Calculated properties

Li3V2(PO4)3 (P2_1/c, monoclinic) by HSE06 → calculated band gap 3.12 eV